First-principles data

HSE gives a 2D sheet of PdSeO3 (remark: doubtful: it relaxed to a cell whose proportions differ from the given one's by over 8%) an ionization energy of 6.33 eV.
SCAN+rVV10 gives a trigonal MgPb2SSe2(11-20) slab (No. 156) (slab thickness = 8.2 Å) an ionization energy of 5.18 eV.
LDA predicts that a sheet of SnS (Cmc21) (5 layers) has an ionization energy of 4.81 eV. Experimentally, SnS (Pnma) has an ionisation energy of 4.71 eV (single crystal, 300 K, XPS).
r²SCAN predicts that a tetragonal ordered SrZr0.5Ti0.5O3(100) slab (No. 87) (slab thickness = 8.4 Å) has an ionization energy of 6.27 eV.
LDA gives a tetragonal TlGaSe2(100) slab (No. 140) (slab thickness = 4.0 Å) an ionization energy of 5.82 eV.
GGA-PBEsol predicts that the (100) surface of MgHg2Te3 (Imm2) (9.2 Å film) has an ionization energy of 5.22 eV.
rev-vdW-DF2 predicts that a 2D sheet of orthorhombic PbO (No. 62) (layer count 1) has an ionization energy of 4.89 eV.
LDA predicts that a 2D sheet of monoclinic RhTeCl (No. 12) (2L) has an ionization energy of 5.48 eV.
r²SCAN+D3(BJ) gives a sheet of SnPt2Se6 (P-31m) (2 layers) an ionization energy of 5.87 eV.
r²SCAN+rVV10 gives a rhombohedral Ti2Fe3Sb2(11-20) slab (No. 160) (slab thickness = 6.3 Å) an ionization energy of 4.28 eV.
r²SCAN+D3(BJ) predicts that a 2D sheet of monoclinic SnZrBr6 (No. 12) (layer count 1) has an ionization energy of 6.43 eV.
LDA gives the (100) surface of Ca2Pb (Pnma) (18.4 Å film) an ionization energy of 2.70 eV.
LDA gives an orthorhombic ordered Sc0.6Ga0.4N(010) slab (No. 71) (slab thickness = 4.4 Å) an ionization energy of 4.49 eV.
GGA-PBEsol predicts that a tetragonal CsKPdH2(110) slab (No. 107) (slab thickness = 12.0 Å) has an ionization energy of 2.97 eV.
HSE gives a rhombohedral LiLuTe2(11-20) slab (No. 166) (slab thickness = 6.3 Å) an ionization energy of 4.84 eV.
r²SCAN gives a trigonal CsSrBiBr6(11-20) slab (No. 149) (slab thickness = 7.6 Å) an ionization energy of 6.61 eV.
GGA-PBEsol gives a tetragonal Na2AgPO4(100) slab (No. 121) (slab thickness = 4.8 Å) an ionization energy of 5.23 eV.
HSEsol gives the (110) surface of Ge2Si3 (C2/c) (4.7 Å film, hydrogen-capped) an ionization energy of 5.73 eV.
HSE06+D3 predicts that a 2D sheet of monoclinic ordered Hf0.5Ti0.5S2 (No. 12) (3L) has an ionization energy of 6.62 eV.
HSE gives a monoclinic Y2Cu2O5(010) slab (No. 12) (slab thickness = 7.8 Å) an ionization energy of 4.70 eV.
GGA-PBEsol predicts that a monoclinic KCl2(010) slab (No. 12) (slab thickness = 8.6 Å) has an ionization energy of 6.08 eV.
GGA-PBEsol gives a hexagonal BaTlSb(10-10) slab (No. 186) (slab thickness = 16.7 Å) an ionization energy of 3.28 eV.
HSE predicts that a monoclinic Ca2BiF(110) slab (No. 14) (slab thickness = 10.6 Å) has an ionization energy of 4.15 eV.
GGA-PBEsol gives the (11-20) surface of BaMgAsH (P3m1) (4.5 Å film) an ionization energy of 3.55 eV.
r²SCAN predicts that a hexagonal In2AlAs3(10-10) slab (No. 186) (slab thickness = 7.3 Å) has an ionization energy of 5.18 eV.
sX-LDA gives a trigonal RbScGeBr6(11-20) slab (No. 149) (slab thickness = 10.5 Å) an ionization energy of 6.90 eV.
HISS predicts that an Al substitutional on Ge in a sheet of GeO (doped with 12.5% aluminum) (remark: doubtful) has an ionization energy of 4.86 eV.
rVV10 gives a 2D sheet of monoclinic SnSSe (No. 15) (layer count 1) an ionization energy of 6.42 eV.
r²SCAN gives a trigonal BaVRuO6(11-20) slab (No. 149) (slab thickness = 10.2 Å) (remark: not the ground state) an ionization energy of 5.62 eV.
HSE gives a cubic Ca2NF(001) slab (No. 227) (slab thickness = 12.3 Å) an ionization energy of 3.39 eV.
PBEsol+U predicts that a monoclinic TiGeO4(001) slab (No. 14) (slab thickness = 4.9 Å) has an ionization energy of 7.00 eV.
GGA-PBEsol predicts that the (010) surface of BaCaSi (Pnma) (5.0 Å film) (remark: doubtful: the pseudopotential, basis or grid may have caused an error) has an ionization energy of 0.45 eV.